First-principles data

Q: What does AM05 give for AgSe (silver selenide) (C2/m, #12)?
A: The average DOS within approximately ±0.4 eV of the Fermi level is 0.370 states/eV per atom.

Task: estimate the DFT-LDA result for ScInZr4N6 (C2/m).
Answer: average DOS within approximately ±0.4 eV of the Fermi level 0.243 states/eV per atom

Task: estimate the DFT (PBEsol) result for Mg3Pd6Ag2Au (C2/m) (-0.8% biaxial strain in the (001) plane).
Answer: average DOS within approximately ±0.4 eV of the Fermi level 0.424 states/eV per atom, E(ε) − E(0) 1.736 meV per atom and mean in-plane normal stress in the tension-positive convention -2.249 GPa

Task: estimate the HSE06 hybrid DFT result for TaVSi2P2 (P4mm, #99).
Answer: average DOS within approximately ±0.4 eV of the Fermi level 0.165 states/eV per atom and maximum phonon frequency at Γ (simulation cell) 567.1 cm^-1

Q: What does r2SCAN meta-GGA give for intermetallic W3Zn2CdAl6 (Fmmm, #69)?
A: The average DOS within approximately ±0.4 eV of the Fermi level is 0.094 states/eV per atom, the maximum phonon frequency at Γ (simulation cell) is 397.6 cm^-1 and the energy of mixing ΔE_mix (reference states: WZnAl2 and WCdAl2, both in space group I4/mmm) is 13.11 meV per atom.

Q: What does r2SCAN meta-GGA give for intermetallic CrMo2Co6Zn3 (Cmmm, #65)?
A: The average DOS within approximately ±0.4 eV of the Fermi level is 0.796 states/eV per atom.

Q: What does optB86b-vdW give for intermetallic BaCa3Zn2 (P4mm, #99)?
A: The average DOS within approximately ±0.4 eV of the Fermi level is 0.892 states/eV per atom.

Q: What does r2SCAN meta-GGA give for intermetallic PtPdCo2 (Cmmm, #65)?
A: The average DOS within approximately ±0.4 eV of the Fermi level is 0.856 states/eV per atom, the spin polarisation in the vicinity of the Fermi level is -66.42 %, the maximum phonon frequency at Γ (simulation cell) is 261.6 cm^-1 and the largest atomic spin magnetic moment is 2.166 μB.

Q: What does HSE06 hybrid DFT give for Si11C (P3m1, #156)?
A: The average DOS within approximately ±0.4 eV of the Fermi level is 0.029 states/eV per atom.

Task: estimate the r2SCAN meta-GGA result for Zn3CdAs8 (zinc cadmium arsenide) (P-3m1, #164) (remark: doubtful).
Answer: average DOS within approximately ±0.4 eV of the Fermi level 0.386 states/eV per atom

Q: What does DFT (PBEsol) give for intermetallic Ti3MnAu8 (Immm, #71) (remark: doubtful: it relaxed to a cell whose proportions differ from the given one's by over 8%)?
A: The average DOS within approximately ±0.4 eV of the Fermi level is 0.539 states/eV per atom, the spin polarisation in the vicinity of the Fermi level is 5.34 %, the Hill shear modulus is 49.85 GPa, the polycrystalline Young's modulus (Hill) is 136.2 GPa, the maximum phonon frequency at Γ (simulation cell) is 247.4 cm^-1 and the largest atomic spin magnetic moment is 4.072 μB.

Task: estimate the DFT (PBEsol) result for Zr4Nb4SiGe3 (I4mm, #107).
Answer: average DOS within approximately ±0.4 eV of the Fermi level 0.530 states/eV per atom